Relaxed structures from a DFT study of these cases:
- an O vacancy with added 2 H near the interface of orthorhombic Hf0.5Zr0.5O2(100) on amorphous SiO2
- an O vacancy near the interface of orthorhombic Hf0.5Zr0.5O2(100) on amorphous SiO2

They can include metastable forms and reference structures, such as a clean host or a free molecule. Learned potentials proposed many of the starting structures, and made any amorphous part.

A periodic cell (H2Hf25O173Si37Zr25, charge -1, net moment 1 μB), relaxed in r2SCAN:
262
Lattice="11.3069 0 0 0.0483 11.343 0 0 0 25.8547" pbc="T T T"
O 11.197 10.251 0.014
O 6.744 1.046 0.114
O 2.874 6.003 0.111
O 4.936 7.654 0.235
O 9.313 1.853 0.253
O 0.36 6.772 0.277
O 7.262 8.838 0.266
O 4.888 4.116 0.374
O 2.448 10.922 0.375
Zr 9.114 4.1 0.937
Zr 2.41 1.829 0.965
Hf 1.102 4.979 0.972
Hf 3.55 9.308 1.097
Zr 11.291 8.586 1.179
Hf 5.907 2.764 1.331
Zr 4.629 5.83 1.286
Zr 6.831 10.699 1.281
Hf 10.46 0.591 1.434
Hf 8.225 7.376 1.39
O 8.796 10.723 1.726
O 4.249 1.583 1.77
O 10.917 3.669 1.818
O 6.586 6.179 1.836
O 1.856 8.424 1.871
O 7.674 3.302 2.402
O 2.013 3.382 2.449
O 5.317 10.065 2.412
O 0.928 1.066 2.461
O 9.905 7.907 2.543
O 3.157 5.558 2.619
O 8.884 5.589 2.573
O 6.475 1.013 2.72
O 4.149 7.892 2.668
O 11.029 10.215 2.679
O 0.675 6.11 2.914
O 5.267 4.024 2.976
O 7.481 8.641 2.967
O 3.003 10.698 3.017
O 9.773 1.606 3.092
Zr 4.594 0.497 3.632
Zr 0.245 2.833 3.629
Zr 7.045 5.099 3.646
Zr 2.411 7.311 3.635
Zr 9.261 9.672 3.73
Hf 7.936 1.796 4.017
Hf 3.413 4.062 4.015
Hf 10.288 6.281 4.02
Hf 5.646 8.569 3.974
Hf 1.246 10.859 3.992
O 3.473 1.969 4.446
O 10.319 4.219 4.508
O 5.808 6.507 4.454
O 1.231 8.773 4.492
O 8.066 11.08 4.5
O 0.487 1.262 5.041
O 7.277 3.536 5.045
O 5.045 10.318 5.034
O 2.737 5.79 5.106
O 9.555 8.067 5.051
O 1.664 3.536 5.243
O 8.459 5.804 5.222
O 6.154 1.279 5.311
O 3.932 8.059 5.27
O 10.706 10.358 5.273
O 9.149 1.987 5.746
O 4.666 4.231 5.701
O 0.176 6.5 5.706
O 6.949 8.788 5.672
O 2.46 11.063 5.716
Zr 2.281 1.784 6.311
Zr 9.084 4.059 6.316
Zr 4.556 6.32 6.303
Zr 0.049 8.607 6.299
Zr 6.83 10.876 6.298
Hf 10.349 0.61 6.631
Hf 8.101 7.397 6.61
Hf 3.626 9.654 6.633
Hf 5.833 2.86 6.672
Hf 1.337 5.115 6.68
O 6.411 6.201 7.105
O 1.904 8.53 7.127
O 8.671 10.79 7.136
O 4.11 1.716 7.181
O 10.923 3.957 7.174
O 0.817 1.103 7.634
O 9.868 7.925 7.647
O 7.601 3.412 7.715
O 3.115 5.641 7.688
O 5.384 10.21 7.665
O 11.021 10.202 7.847
O 6.495 1.147 7.949
O 8.766 5.66 7.867
O 4.245 7.955 7.878
O 1.952 3.386 7.975
O 0.714 6.262 8.347
O 7.481 8.521 8.324
O 9.74 1.731 8.4
O 5.195 3.933 8.413
O 3.035 10.795 8.383
Zr 2.471 7.404 8.913
Zr 9.177 9.712 8.898
Zr 4.731 0.62 8.986
Zr 0.13 2.882 9.005
Zr 6.934 5.193 8.956
Hf 10.179 6.367 9.248
Hf 1.196 10.839 9.178
Hf 5.671 8.668 9.307
Hf 7.908 1.9 9.358
Hf 3.403 4.017 9.38
O 5.65 6.577 9.7
O 1.205 8.788 9.666
O 8.138 11.211 9.849
O 10.337 4.342 9.886
O 3.481 1.943 9.979
O 0.56 1.206 10.195
O 2.69 5.791 10.263
O 9.59 8.134 10.251
O 5.109 10.429 10.269
O 7.221 3.672 10.393
O 8.36 5.962 10.448
O 10.665 10.385 10.379
O 6.151 1.424 10.627
O 3.847 8.18 10.569
O 1.585 3.512 10.721
O 6.984 8.911 10.93
O 0.039 6.569 11.046
O 9.172 2.135 11.086
O 4.63 4.279 11.074
O 2.257 10.863 11.16
Zr 4.4 6.375 11.476
Zr 0.125 8.67 11.458
Zr 2.175 1.579 11.577
Zr 8.951 4.209 11.649
Hf 10.1 0.448 11.711
Zr 6.742 10.93 11.653
Hf 8.227 7.549 11.86
Hf 1.106 5.194 11.955
Hf 5.958 3.075 12.126
O 6.331 6.385 12.204
Hf 3.346 9.514 12.341
O 1.8 8.28 12.356
O 8.511 11.015 12.47
O 0.325 1.462 12.755
O 10.804 3.891 12.768
O 2.899 5.842 12.848
O 9.881 8.217 12.9
O 3.523 1.082 12.999
O 11.022 10.344 12.974
O 6.154 1.285 13.15
O 8.736 5.907 13.095
O 5.157 10.423 13.108
O 4.558 7.774 13.21
O 1.894 3.307 13.388
O 7.404 3.898 13.378
O 7.237 8.365 13.506
O 4.584 3.515 13.613
Si 6.065 7.303 13.586
Si 0.299 2.801 13.68
Si 4.843 0.55 13.792
H 8.753 1.329 13.834
O 0.733 5.874 13.873
H 8.994 2.01 14.022
Si 10.321 9.318 14.021
Si 7.775 5.262 14.243
O 2.681 9.923 14.206
Si 3.217 3.596 14.417
Si 2.225 6.186 14.365
O 6.458 6.152 14.701
O 0.256 8.773 14.888
O 9.163 9.693 15.095
O 2.917 4.976 15.209
O 2.476 7.512 15.24
Si 1.832 9.01 15.217
O 4.835 0.712 15.428
O 2.976 2.436 15.527
O 8.664 5.087 15.591
O 0.373 0.434 15.917
Si 11.235 1.994 15.893
O 9.659 1.981 16.326
Si 4.215 1.886 16.39
O 9.475 7.483 16.501
O 5.216 3.169 16.591
Si 9.171 9.077 16.606
O 1.726 9.685 16.721
Si 9.434 5.896 16.773
O 0.72 2.894 16.997
O 10.888 5.215 17.01
Si 0.493 10.666 17.119
O 7.736 9.273 17.387
O 10.386 9.863 17.361
O 7.634 3.112 17.459
Si 8.953 2.272 17.755
Si 6.16 3.6 17.832
O 3.75 1.46 17.895
Si 11.282 3.958 17.968
O 6.199 5.182 18.219
O 8.748 5.636 18.206
O 0.669 0.192 18.482
O 8.551 0.909 18.517
O 10.007 3.163 18.61
Si 7.089 9.01 18.875
O 5.657 2.749 19.115
Si 7.422 5.891 19.059
O 0.897 4.411 19.195
O 5.481 9.103 19.201
O 7.383 7.48 19.272
Si 4.315 1.881 19.372
O 1.418 6.954 19.657
O 7.796 10.098 19.845
Si 8.582 0.133 19.934
O 0.731 9.449 19.897
Si 0.372 11.006 19.976
O 4.711 0.531 20.141
Si 1.281 5.482 20.318
O 3.371 2.702 20.423
O 10.134 11.15 20.352
O 7.54 5.191 20.503
Si 1.607 8.293 20.549
O 3.155 8.768 20.536
Si 4.764 8.829 20.652
O 2.714 5.142 20.954
O 1.136 0.453 21.11
O 7.997 1.094 21.079
O 5.156 4.4 21.247
O 5.29 7.469 21.361
Si 3.642 3.945 21.468
O 0.236 5.559 21.565
Si 4.756 0.189 21.727
O 5.183 9.973 21.725
Si 6.649 4.687 21.751
O 0.964 8.018 22.02
O 7.309 3.335 22.309
O 3.348 0.42 22.43
Si 7.313 1.732 22.372
O 5.823 1.124 22.496
Si 1.77 0.664 22.57
Si 0.444 6.654 22.763
O 6.539 5.811 22.911
Si 5.5 7.056 22.92
O 1.459 2.148 23.141
O 3.428 3.699 23.06
O 4.103 6.719 23.636
O 10.4 6.727 23.643
O 8.142 1.388 23.728
O 1.26 10.936 23.662
O 1.635 6.283 23.771
O 6.185 8.263 23.769
Si 2.55 2.865 24.152
Si 2.827 6.974 24.644
O 3.339 1.739 24.98
Si 7.944 1.881 25.242
Si 10.201 6.422 25.249
O 2.663 8.496 25.157
Si 5.874 8.69 25.279
Si 1.147 11.093 25.256
O 1.883 3.585 25.497
O 10.699 4.784 25.52
O 7.451 3.384 25.601
O 5.202 10.114 25.655
O 0.593 1.217 25.775
O 8.648 5.878 25.8
O 9.687 7.965 25.835

A periodic cell (H2Hf25O173Si37Zr25, charge -1, net moment 1 μB), relaxed in r2SCAN:
262
Lattice="11.3069 0 0 0.0483 11.343 0 0 0 25.8547" pbc="T T T"
O 11.188 10.275 0.033
O 6.748 1.055 0.105
O 9.321 1.863 0.235
O 2.884 6 0.193
O 4.944 7.646 0.233
O 7.267 8.847 0.237
O 0.345 6.784 0.314
O 4.915 4.141 0.36
O 2.454 10.915 0.378
Zr 9.107 4.12 0.927
Hf 1.091 4.973 0.949
Zr 2.42 1.852 0.968
Hf 3.559 9.29 1.057
Zr 11.291 8.612 1.196
Hf 5.923 2.782 1.318
Zr 4.655 5.828 1.321
Zr 6.834 10.703 1.267
Hf 10.462 0.624 1.44
Hf 8.233 7.41 1.393
O 8.798 10.753 1.725
O 4.259 1.62 1.761
O 10.909 3.684 1.809
O 6.604 6.217 1.84
O 1.859 8.457 1.867
O 7.682 3.336 2.39
O 2.021 3.435 2.419
O 5.307 10.105 2.388
O 0.933 1.111 2.465
O 8.897 5.623 2.566
O 9.903 7.946 2.555
O 6.487 1.039 2.71
O 3.201 5.609 2.678
O 4.151 7.94 2.659
O 11.033 10.255 2.686
O 0.691 6.138 2.923
O 7.475 8.703 2.943
O 5.28 4.064 2.957
O 3.003 10.756 3.036
O 9.775 1.637 3.094
Zr 4.597 0.539 3.62
Zr 0.253 2.881 3.624
Zr 7.058 5.145 3.647
Zr 2.415 7.354 3.633
Zr 9.262 9.725 3.731
Hf 7.939 1.836 4.014
Hf 3.425 4.106 4.028
Hf 10.299 6.325 4.018
Hf 5.645 8.621 3.965
Hf 1.251 10.912 3.995
O 3.48 2.016 4.436
O 5.817 6.561 4.443
O 10.316 4.263 4.495
O 1.229 8.823 4.487
O 8.073 11.127 4.506
O 0.49 1.321 5.044
O 7.284 3.584 5.035
O 5.049 10.372 5.026
O 2.737 5.848 5.127
O 9.558 8.125 5.053
O 1.668 3.593 5.216
O 8.462 5.861 5.211
O 6.165 1.329 5.305
O 3.936 8.116 5.261
O 10.707 10.419 5.28
O 9.151 2.04 5.746
O 4.679 4.291 5.694
O 0.17 6.557 5.709
O 6.95 8.848 5.661
O 2.449 11.117 5.726
Zr 2.284 1.847 6.303
Zr 9.095 4.114 6.307
Zr 4.55 6.386 6.299
Zr 0.063 8.674 6.291
Zr 6.832 10.933 6.301
Hf 10.357 0.674 6.641
Hf 8.109 7.468 6.597
Hf 3.632 9.721 6.627
Hf 5.842 2.909 6.662
Hf 1.354 5.176 6.672
O 10.937 4.006 7.143
O 6.41 6.277 7.092
O 1.919 8.571 7.109
O 4.119 1.77 7.153
O 8.672 10.865 7.151
O 0.821 1.188 7.646
O 9.879 8.003 7.643
O 7.605 3.479 7.702
O 3.129 5.715 7.696
O 5.385 10.275 7.655
O 8.754 5.744 7.837
O 1.982 3.449 7.921
O 4.265 8.029 7.877
O 11.031 10.276 7.858
O 6.496 1.213 7.953
O 0.732 6.307 8.342
O 7.496 8.604 8.324
O 9.736 1.791 8.411
O 5.21 3.994 8.405
O 3.027 10.84 8.382
Zr 6.91 5.271 8.915
Zr 2.49 7.491 8.897
Zr 9.196 9.801 8.911
Zr 4.692 0.704 8.986
Zr 0.169 2.943 8.981
Hf 10.188 6.485 9.183
Hf 1.2 10.915 9.224
Hf 7.904 1.966 9.338
Hf 5.686 8.766 9.305
Hf 3.399 4.048 9.394
O 1.169 8.822 9.631
O 5.681 6.668 9.688
O 10.232 4.411 9.758
O 3.45 1.994 9.946
O 8.168 11.3 9.9
O 0.515 1.3 10.207
O 2.736 5.899 10.268
O 9.59 8.221 10.25
O 5.143 10.521 10.259
O 7.265 3.757 10.385
O 8.388 6.047 10.413
O 10.663 10.459 10.409
O 6.145 1.521 10.62
O 1.561 3.664 10.592
O 3.884 8.281 10.574
O 4.662 4.369 11.049
O 11.317 6.637 10.991
O 7.006 8.983 10.965
O 9.106 2.247 11.132
O 2.164 10.802 11.153
Zr 9.008 4.333 11.468
Zr 4.45 6.487 11.469
Zr 0.151 8.753 11.454
Hf 10.048 0.526 11.749
Zr 2.067 1.633 11.676
Zr 6.738 11.012 11.667
Hf 1.244 5.366 11.821
Hf 8.244 7.619 11.868
Hf 5.859 3.079 12.085
O 6.392 6.442 12.17
O 10.894 4.134 12.331
O 1.828 8.247 12.324
Hf 3.301 9.603 12.386
O 8.475 11.159 12.564
O 0.033 1.687 12.842
O 3.028 5.819 12.863
O 9.916 8.248 12.908
O 8.777 5.842 13.028
O 11.023 10.394 13.026
O 3.393 0.825 13.056
O 6.038 1.289 13.117
O 5.205 10.369 13.109
O 7.415 3.843 13.216
O 4.614 7.779 13.231
O 1.817 3.323 13.378
Si 0.136 3.16 13.519
O 4.487 3.396 13.567
Si 6.11 7.288 13.596
O 7.311 8.323 13.58
Si 4.795 0.476 13.798
O 0.806 5.85 13.802
Si 7.786 5.171 14.147
Si 10.389 9.31 14.066
Si 2.293 6.104 14.344
O 2.707 9.841 14.306
Si 3.145 3.505 14.411
O 6.48 6.054 14.635
H 10.691 3.595 14.685
H 0.645 1.912 14.914
O 0.326 8.693 14.885
O 2.901 4.876 15.22
O 2.561 7.394 15.248
O 9.263 9.602 15.204
Si 1.893 8.867 15.279
O 4.829 0.638 15.431
O 2.941 2.342 15.523
O 8.638 4.914 15.507
O 0.356 0.001 16.145
Si 0.06 1.573 16.182
O 9.745 1.733 16.347
Si 4.192 1.806 16.379
O 9.505 7.254 16.399
O 5.177 3.101 16.565
Si 9.223 8.838 16.644
Si 9.439 5.672 16.705
O 10.852 4.894 16.945
O 1.796 9.331 16.864
O 0.74 2.563 17.28
O 7.62 2.93 17.314
Si 0.544 10.248 17.322
O 7.78 9.048 17.406
O 10.44 9.453 17.547
Si 8.909 2.074 17.703
Si 6.18 3.472 17.774
O 3.75 1.37 17.888
Si 11.211 3.734 18.04
O 6.249 5.045 18.18
O 8.772 5.497 18.163
O 8.448 0.736 18.478
O 9.893 2.973 18.632
O 0.81 11.195 18.615
Si 7.113 8.846 18.891
Si 7.459 5.742 19.043
O 5.697 2.629 19.072
O 5.502 8.969 19.188
O 0.735 4.318 19.271
O 7.395 7.32 19.314
Si 4.339 1.79 19.354
O 1.319 6.865 19.703
Si 8.517 0.023 19.93
O 7.805 9.944 19.862
O 4.729 0.451 20.143
Si 0.322 10.873 20.118
O 0.567 9.3 20.229
O 3.395 2.626 20.392
Si 1.204 5.387 20.358
O 3.127 8.692 20.411
O 10.081 11.144 20.359
O 7.575 5.031 20.483
Si 1.612 8.168 20.625
Si 4.733 8.73 20.616
O 2.668 5.043 20.916
O 7.906 0.994 21.055
O 1.066 0.431 21.169
O 5.138 4.377 21.167
Si 3.641 3.881 21.425
O 5.217 7.378 21.363
Si 4.731 0.095 21.727
Si 6.627 4.603 21.72
O 0.223 5.454 21.654
O 5.117 9.87 21.705
O 1.205 7.825 22.154
O 7.214 3.233 22.308
O 3.321 0.362 22.41
Si 7.269 1.633 22.375
O 5.802 0.984 22.542
Si 1.757 0.642 22.598
O 6.526 5.74 22.869
Si 0.505 6.527 22.851
Si 5.477 6.978 22.918
O 3.465 3.646 23.025
O 1.471 2.136 23.149
O 8.143 1.345 23.718
O 4.095 6.631 23.662
O 10.44 6.744 23.669
O 1.25 10.919 23.69
O 6.172 8.192 23.754
O 1.637 6.093 23.904
Si 2.575 2.855 24.143
Si 2.834 6.905 24.682
O 3.354 1.732 24.981
O 2.66 8.444 25.14
Si 7.952 1.879 25.224
Si 10.203 6.445 25.267
Si 5.878 8.67 25.256
Si 1.145 11.102 25.278
O 1.904 3.588 25.48
O 10.694 4.795 25.51
O 7.465 3.387 25.575
O 5.2 10.097 25.614
O 0.607 1.233 25.783
O 8.649 5.904 25.801
O 9.693 7.992 25.84

A periodic cell (H2Hf25O173Si37Zr25, charge -2), relaxed in r2SCAN:
262
Lattice="11.3069 0 0 0.0483 11.343 0 0 0 25.8547" pbc="T T T"
O 11.203 10.255 0.029
O 6.743 1.05 0.132
O 2.88 5.999 0.136
O 9.318 1.854 0.25
O 4.942 7.653 0.238
O 0.363 6.775 0.281
O 7.27 8.84 0.255
O 4.897 4.122 0.375
O 2.459 10.922 0.377
Zr 9.116 4.109 0.943
Zr 2.421 1.843 0.961
Hf 1.104 4.975 0.966
Hf 3.561 9.306 1.094
Zr 11.299 8.59 1.19
Hf 5.915 2.773 1.341
Zr 4.644 5.831 1.3
Zr 6.841 10.696 1.289
Hf 10.469 0.604 1.444
Hf 8.235 7.388 1.394
O 8.806 10.735 1.727
O 4.256 1.595 1.766
O 10.92 3.673 1.815
O 6.6 6.191 1.835
O 1.865 8.435 1.87
O 7.686 3.315 2.407
O 2.025 3.408 2.425
O 5.32 10.08 2.41
O 0.942 1.085 2.464
O 3.182 5.581 2.642
O 8.897 5.606 2.57
O 9.91 7.923 2.55
O 6.483 1.024 2.724
O 4.157 7.914 2.671
O 11.04 10.231 2.686
O 0.687 6.124 2.912
O 5.282 4.042 2.972
O 7.486 8.668 2.956
O 3.012 10.714 3.023
O 9.783 1.617 3.095
Zr 4.604 0.513 3.638
Zr 0.258 2.853 3.631
Zr 2.423 7.333 3.645
Zr 7.061 5.121 3.656
Zr 9.273 9.694 3.742
Hf 7.946 1.812 4.028
Hf 3.428 4.084 4.024
Hf 10.303 6.302 4.028
Hf 5.656 8.593 3.985
Hf 1.258 10.882 4.002
O 3.486 1.992 4.437
O 5.819 6.529 4.448
O 10.323 4.239 4.497
O 1.243 8.796 4.492
O 8.078 11.098 4.502
O 0.5 1.289 5.045
O 7.288 3.56 5.046
O 5.056 10.343 5.038
O 2.752 5.819 5.114
O 9.568 8.095 5.059
O 1.672 3.567 5.211
O 8.473 5.831 5.219
O 6.171 1.3 5.307
O 3.946 8.086 5.274
O 10.725 10.384 5.282
O 9.161 2.009 5.747
O 4.677 4.255 5.7
O 0.188 6.528 5.705
O 6.959 8.809 5.67
O 2.468 11.086 5.721
Zr 2.293 1.819 6.311
Zr 9.1 4.086 6.322
Zr 4.569 6.353 6.313
Zr 0.069 8.643 6.315
Zr 6.841 10.902 6.317
Hf 8.124 7.434 6.624
Hf 10.363 0.635 6.652
Hf 5.847 2.879 6.676
Hf 1.364 5.144 6.674
Hf 3.634 9.686 6.653
O 10.945 3.978 7.146
O 6.43 6.23 7.096
O 1.921 8.541 7.128
O 8.689 10.807 7.133
O 4.122 1.735 7.169
O 0.834 1.147 7.648
O 7.62 3.439 7.713
O 3.139 5.674 7.688
O 9.9 7.958 7.656
O 5.395 10.235 7.669
O 6.493 1.178 7.937
O 1.995 3.41 7.901
O 8.777 5.703 7.859
O 4.267 7.985 7.882
O 11.043 10.243 7.874
O 0.745 6.266 8.347
O 7.505 8.549 8.328
O 9.748 1.738 8.397
O 5.232 3.959 8.412
O 3.033 10.809 8.399
Zr 6.941 5.23 8.949
Zr 2.498 7.437 8.932
Zr 9.206 9.761 8.933
Zr 4.717 0.667 9.013
Zr 0.183 2.897 8.975
Hf 10.221 6.421 9.236
Hf 7.918 1.918 9.346
Hf 5.694 8.713 9.316
Hf 1.211 10.877 9.258
Hf 3.414 4.038 9.379
O 5.682 6.612 9.679
O 1.193 8.792 9.673
O 10.264 4.352 9.787
O 8.093 11.226 9.81
O 3.48 1.986 9.973
O 0.546 1.26 10.214
O 2.741 5.828 10.259
O 9.61 8.165 10.257
O 5.128 10.468 10.269
O 7.295 3.718 10.415
O 8.417 5.989 10.441
O 10.664 10.43 10.435
O 1.562 3.578 10.531
O 6.151 1.478 10.604
O 3.871 8.224 10.565
O 7.005 8.927 10.948
O 9.126 2.164 11.072
O 4.649 4.301 11.071
O 11.329 6.516 11.065
O 2.218 10.888 11.19
Zr 9.064 4.274 11.533
Zr 4.42 6.425 11.481
Zr 0.137 8.682 11.486
Zr 2.111 1.719 11.683
Zr 6.777 10.97 11.651
Hf 10.149 0.533 11.819
Hf 8.249 7.579 11.874
Hf 1.184 5.13 11.992
Hf 5.941 3.068 12.121
O 6.378 6.422 12.152
O 1.822 8.319 12.353
Hf 3.337 9.596 12.371
O 10.867 3.873 12.452
O 8.53 11.019 12.459
O 0.369 1.569 12.752
O 2.95 5.932 12.848
O 9.909 8.219 12.928
O 3.563 1.01 12.96
O 2.192 3.396 13.048
O 8.794 5.844 13.048
O 11.04 10.358 13.03
O 6.187 1.269 13.122
O 5.216 10.398 13.116
O 7.482 3.851 13.238
O 4.612 7.791 13.206
H 9.519 1.826 13.545
Si 6.097 7.275 13.573
O 7.301 8.306 13.562
O 4.736 3.489 13.659
Si 4.881 0.532 13.778
Si 10.763 2.698 13.768
O 0.773 5.822 13.879
Si 10.364 9.309 14.065
Si 7.803 5.193 14.182
Si 3.253 3.565 14.28
O 2.717 9.892 14.265
Si 2.264 6.144 14.371
H 9.999 3.737 14.536
O 6.446 6.044 14.605
O 0.301 8.731 14.908
O 2.976 4.915 15.148
O 9.208 9.644 15.153
O 2.518 7.457 15.263
Si 1.876 8.951 15.261
O 4.863 0.706 15.41
O 2.978 2.405 15.403
O 8.557 5.109 15.614
Si 11.239 1.797 15.848
O 0.466 0.256 15.95
Si 4.186 1.89 16.325
O 9.665 1.67 16.384
O 9.523 7.414 16.537
O 5.188 3.163 16.57
Si 9.22 9.004 16.652
Si 9.431 5.821 16.776
O 1.776 9.539 16.801
O 0.685 2.738 16.984
O 10.857 5.079 16.967
Si 0.551 10.544 17.173
O 7.633 3.01 17.377
O 7.779 9.201 17.429
O 10.433 9.759 17.435
Si 8.922 2.123 17.727
O 3.722 1.454 17.838
Si 6.179 3.53 17.788
Si 11.245 3.815 17.924
O 6.239 5.104 18.211
O 8.784 5.571 18.234
O 0.727 0.095 18.522
O 8.419 0.831 18.559
O 9.961 3.04 18.579
Si 7.101 8.931 18.896
O 5.668 2.68 19.077
Si 7.445 5.812 19.066
O 0.821 4.321 19.177
O 5.485 9.032 19.187
Si 4.305 1.84 19.315
O 7.377 7.399 19.292
O 1.329 6.881 19.637
O 7.78 10.002 19.907
Si 8.54 0.058 19.961
O 0.691 9.385 19.975
Si 0.353 10.948 20
O 4.676 0.486 20.099
Si 1.221 5.398 20.286
O 10.109 11.106 20.327
O 3.373 2.664 20.379
O 7.549 5.122 20.519
Si 1.589 8.204 20.536
O 3.141 8.655 20.461
Si 4.743 8.763 20.622
O 2.678 5.09 20.895
O 1.075 0.429 21.138
O 7.989 1.011 21.129
O 5.134 4.387 21.209
Si 3.624 3.91 21.419
O 5.283 7.426 21.365
O 0.227 5.476 21.582
Si 4.714 0.148 21.687
Si 6.623 4.64 21.746
O 5.11 9.924 21.696
O 1.019 7.921 22.032
O 7.248 3.276 22.315
O 3.316 0.404 22.4
Si 7.274 1.674 22.386
O 5.788 1.056 22.48
Si 1.743 0.647 22.575
Si 0.461 6.575 22.771
O 6.516 5.763 22.911
Si 5.492 7.021 22.924
O 3.412 3.671 23.017
O 1.439 2.132 23.145
O 4.095 6.694 23.643
O 10.413 6.707 23.643
O 8.108 1.359 23.746
O 1.256 10.92 23.678
O 1.636 6.211 23.803
O 6.184 8.231 23.767
Si 2.544 2.858 24.134
Si 2.822 6.95 24.654
O 3.339 1.739 24.966
O 2.66 8.477 25.152
Si 7.941 1.879 25.253
Si 10.207 6.425 25.252
Si 5.879 8.682 25.274
Si 1.153 11.092 25.269
O 1.887 3.589 25.478
O 10.701 4.785 25.521
O 7.455 3.386 25.605
O 5.207 10.107 25.645
O 0.602 1.219 25.78
O 8.653 5.885 25.801
O 9.697 7.971 25.835
